Computed values

- SnBrI (C2/m): rVV10 lowest optical phonon frequency at Γ (imaginary shown as negative) 27.07 cm⁻¹
- AlInScTi (I4/mmm), at the lattice parameters of ZrScInAl: HSE lowest optical phonon frequency at Γ (imaginary shown as negative) 101.7 cm⁻¹
- GeSc2Te4 (R-3m): r2SCAN+rVV10 lowest optical phonon frequency at Γ (imaginary shown as negative) 44.29 cm⁻¹
- AsBr4Sb3Te4 (Cm): PET-MAD-S 1.6+D3(BJ) (machine-learned potential) lowest optical phonon frequency at Γ (imaginary shown as negative) 34.67 cm⁻¹
- Al5As3In2Sb4 (R3m), external pressure of 1 GPa: HSE lowest optical phonon frequency at Γ (imaginary shown as negative) 28.56 cm⁻¹
- RhGa2 (I4/mcm): HISS (remark: doubtful) lowest optical phonon frequency at Γ (imaginary shown as negative) 111.5 cm⁻¹
- GaInN2 (R-3m), external pressure of 6 GPa: GGA-PBEsol lowest optical phonon frequency at Γ (imaginary shown as negative) 137.2 cm⁻¹, orientation-averaged phonon thermal conductivity at 300 K 8.403 W/mK, κL (⊥ c, 300 K) 7.734 W/mK, phonon thermal conductivity along the c-axis at 300 K 9.740 W/mK, isotopically pure lattice thermal conductivity κ_pure at 300 K, averaged over x, y and z 8.425 W/mK
- InO3Sb (Pna2_1): r²SCAN lowest optical phonon frequency at Γ (imaginary shown as negative) 71.90 cm⁻¹, mean clamped-ion dielectric constant 5.180, mean long-wavelength refractive index 2.276
- CaSb2V (R3m): GGA-PBEsol (remark: doubtful: it relaxed to a cell whose proportions differ from the given one's by over 8%) lowest optical phonon frequency at Γ (imaginary shown as negative) 114.7 cm⁻¹
- Al2GaN3 (P-3m1), shear strain of +2.4% between the [0001] and [1-100] directions: r²SCAN lowest optical phonon frequency at Γ (imaginary shown as negative) 150.5 cm⁻¹, orientation-averaged phonon thermal conductivity at 300 K 21.42 W/mK, κL (⊥ c, 300 K) 22.99 W/mK, phonon thermal conductivity along the c-axis at 300 K 18.28 W/mK, isotopically pure lattice thermal conductivity κ_pure at 300 K, averaged over x, y and z 21.56 W/mK
- MgMoO6RaSr (F-43m), at the lattice parameters of BaSrMgMoO6: r²SCAN lowest optical phonon frequency at Γ (imaginary shown as negative) 53.68 cm⁻¹, mean clamped-ion dielectric constant 4.507, mean long-wavelength refractive index 2.123, optical birefringence (extraordinary minus ordinary) 0.000
- Au3In (Pm-3m): r²SCAN lowest optical phonon frequency at Γ (imaginary shown as negative) 43.81 cm⁻¹